Crystal; System; Theory; Remark; Result
SrO-terminated, hydroxylated and reconstructed tetragonal SrTiO₃(001) surface with two-Sr-bridging OH and lattice OH, after uptake of 5.0 HCl per nm²; cell area 1.21 nm²; r2SCAN+rVV10; a rebuilt layer, which a real surface needn't reach; "mean net Bader charge before modification, lifted surface O atoms bonded to 1 added H atoms -1.33 e; mean Bader charge on the modified surface, lifted O bonded to 1 added H -1.22 e; initial mean length of the O–Sr back bonds that survive modification, for surface O that ends up lifted and bonded to 1 added H 2.532 Å; d_avg of uncleaved oxygen–strontium back bonds once the surface is modified (lifted surface O carrying 1 added H) 2.570 Å"
4H-SiC(0001̄) with one H on each top C atom, after adsorbing 4.1 HF per nm²; cell area 0.98 nm²; r2SCAN+rVV10; "a rebuilt layer, which a real surface needn't reach; on the hexagonally stacked one of this polytype's two terraces"; "mean net Bader charge before modification, lifted surface Si atoms bonded to 3 added F atoms 2.91 e; mean Bader charge on the modified surface, lifted Si bonded to 3 added F 3.26 e; initial mean length of the Si–C back bonds that survive modification, for surface Si that ends up lifted and bonded to 3 added F 1.873 Å; d_avg of uncleaved silicon–carbon back bonds once the surface is modified (lifted surface Si carrying 3 added F) 1.814 Å"
pristine rutile SnO₂(110) after adsorption of 4.7 HBr/nm²; cell area 1.29 nm²; r2SCAN+rVV10; sensitive to the slab's thickness; "mean net atomic charge (Bader) before modification, surface O that gains 1 added H neighbors -1.22 e; final-state mean Bader charge of surface oxygen bonded to 1 added H -1.26 e; initial mean bond distance to back-bonded Sn neighbors, intact bonds, for surface O that takes up 1 added H 1.978 Å; mean d(O–Sn) of intact back bonds, post-modification, surface O with 1 added H 2.102 Å"
germanium (110) surface, fully hydrogen-terminated with one H per top Ge atom, after adsorbing 2.9 HCl per nm²; cell area 1.36 nm²; r2SCAN+rVV10; a rebuilt layer, which a real surface needn't reach; "mean net atomic charge (Bader) before modification, surface Ge that gains 1 added H neighbors 0.15 e; final-state mean Bader charge of surface germanium bonded to 1 added H 0.48 e; average initial length of the Ge–Ge back bonds left unbroken by the modification, for surface Ge atoms that bond to 1 added H 2.441 Å; ⟨d(Ge–Ge)⟩ of the intact back bonds after modification for surface Ge bonded to 1 of the added H atoms 2.427 Å"
S-covered W(110) at a coverage of 3.5 S atoms/nm², starting from the clean surface; cell area 0.85 nm²; r2SCAN+rVV10; -; "mean net atomic charge (Bader) before modification, surface W that gains 1 added S neighbors -0.07 e; final-state mean Bader charge of surface tungsten bonded to 1 added S 0.16 e; average initial length of the W–W back bonds left unbroken by the modification, for surface W atoms that bond to 1 added S 2.717 Å; ⟨d(W–W)⟩ of the intact back bonds after modification for surface W bonded to 1 of the added S atoms 2.725 Å"
GaN(0001), with OH on three in four of the top Ga atoms and H2O on the rest, after adsorbing 1.9 HF per nm²; 1.05 nm² cell; r2SCAN+rVV10; "a rebuilt layer, which a real surface needn't reach; the polar slab has an unscreened field; the starting surface has a lower form"; "mean net atomic charge (Bader) before modification, surface N that gains 1 added H neighbors -1.66 e; final-state mean Bader charge of surface nitrogen bonded to 1 added H -1.50 e; initial mean bond distance to back-bonded Ga neighbors, intact bonds, for surface N that takes up 1 added H 1.942 Å; mean d(N–Ga) of intact back bonds, post-modification, surface N with 1 added H 1.938 Å"